At the r2SCAN on HSE06 geometries level, a defect pair of nitrogen at the oxygen position and nitrogen at the oxygen position in monoclinic ZrO2 in #14 (charge -1, spin 1/2, on the O site with 4 Zr at a mean 2.21 Å and the O site with 4 Zr at a mean 2.21 Å, about Ci symmetry, nucleus: Zr with 6 O at 2.07 to 2.27 Å and 1 N at 2.27 Å, 2.27 Å from the atom with the most spin, mean of 2 alike) (remark: this charge is never the stable one; the isotropic part is numerically unsure by about 3 MHz; the isotropic part lacks core polarization; in a test radical the isotropic part was over 25% off the all-electron value) shows an isotropic hyperfine parameter a for zirconium-91 of -11.0 MHz.
At the r2SCAN on HSE06 geometries level, C on O's site next to Y on Zr's site in HfZrO4 in Pc (polar orthorhombic phase, Hf and Zr in alternate (001) planes, charge +2, spin 1/2, on the O site with 2 Hf and 2 Zr at a mean 2.19 Å, about C1 symmetry, nucleus: Zr with 6 O at 2.06 to 2.19 Å and 1 C at 2.34 Å, 2.34 Å from the atom with the most spin) (remark: the isotropic part is numerically unsure by about 3 MHz; the isotropic part lacks core polarization; in a test radical the isotropic part was over 25% off the all-electron value) shows an isotropic hyperfine parameter a for zirconium-91 of 0.94 MHz.